Crystal  Symmetry  Case  Method  Remark  Result
triclinic Ca4Ir4SO13  P1, No. 1  dopants close together  r2SCAN  -  DOS within ~0.4 eV of E_F 0.634 states/eV per atom; pairwise interaction energy ΔE_int (positive = repulsive) -0.345 eV
Tl5In3C6  Pm  -  HSE06  -  DOS within ~0.4 eV of E_F 0.098 states/eV per atom
HfTa5N6  P-3m1  neutral Hf vacancy, 48-atom cell  PBEsol  -  DOS within ~0.4 eV of E_F 0.305 states/eV per atom
monoclinic manganese tin selenide (MnSnSe4)  C2/m, No. 12  neutral tin monovacancy (VSn), 36-atom supercell  LDA  -  DOS within ~0.4 eV of E_F 0.533 states/eV per atom; spin polarisation in the vicinity of the Fermi level 1.49 %; net magnetic moment of the simulation cell (spin only) 15.35 μ_B; maximum site-projected spin moment 2.911 μ_B
SrCaGaSi  Amm2  -  LDA  -  DOS within ~0.4 eV of E_F 0.436 states/eV per atom
monoclinic yttrium zirconium antimonide (Y5ZrSb6)  C2/m, No. 12  -  HSEsol  -  DOS within ~0.4 eV of E_F 0.217 states/eV per atom
tetragonal MoRu2Ni intermetallic  P4/mmm, No. 123  neutral molybdenum-on-nickel antisite (MoNi), 32-atom supercell  AM05  -  DOS within ~0.4 eV of E_F 0.845 states/eV per atom
monoclinic Sn2Si6C7Ge  Cm, No. 8  substitutional nitrogen impurity at the carbon site (NC) (site 2 of 7), on 1 of 14 sublattice sites  HSE06  doubtful: the cell isn't fully relaxed  DOS within ~0.4 eV of E_F 0.093 states/eV per atom
tetragonal lanthanum aluminum silicide (LaAl3Si)  I4mm, No. 107  -  r2SCAN  -  DOS within ~0.4 eV of E_F 0.424 states/eV per atom
cubic Ti2Co intermetallic  Fd-3m, No. 227  substitutional tungsten impurity at the titanium site (WTi) (6-fold site), on 1 of 16 sublattice sites  HSE06  doubtful: the average over energy may be far from the value at the Fermi level itself, and can even change the other way  DOS within ~0.4 eV of E_F 0.679 states/eV per atom
tetragonal Hf5Co2Au intermetallic  I4/mcm, No. 140  -  r2SCAN  -  DOS within ~0.4 eV of E_F 0.862 states/eV per atom
tetragonal La2Rh4CuSn3 intermetallic  P-4m2, No. 115  neutral tin-on-rhodium antisite (SnRh) (site 3 of 3), 30-atom supercell  HSEsol  -  DOS within ~0.4 eV of E_F 0.407 states/eV per atom
trigonal BaCaZn2Sn2 intermetallic  P-3m1, No. 164  neutral barium monovacancy (VBa), 24-atom supercell  OFR2  doubtful  DOS within ~0.4 eV of E_F 0.406 states/eV per atom
trigonal V4Au2CN  P-3m1, No. 164  substitutional boron impurity at the carbon site (B_C), on 1 of 4 sublattice sites  HSE03  -  DOS within ~0.4 eV of E_F 0.520 states/eV per atom
tetragonal Ba2Ag3GaAl4 intermetallic  P-4m2, No. 115  substitutional magnesium impurity at the silver site (MgAg) (4-fold site), dopant: Mg, 16.7%  r2SCAN  -  DOS within ~0.4 eV of E_F 0.523 states/eV per atom
ZrAsS  C2/m  -  r2SCAN  -  DOS within ~0.4 eV of E_F 0.173 states/eV per atom